DFT results

Calculations on Al₂WTi₃ [No. 164] with r²SCAN+SOC yield a formation energy per atom of -0.38 eV/atom.